Task: estimate the rev-vdW-DF2 result for the (1 0 0) facet of LaIrGe3 (space group I4mm, tetragonal) (4.5 Å thick film).
Answer: work function Φ 4.2 eV

Q: What does rVV10 give for Ge2SbGaTe5 (space group P3m1, trigonal)?
A: The unit-cell parameter a is 4.272 Å and the cell length c is 17.06 Å.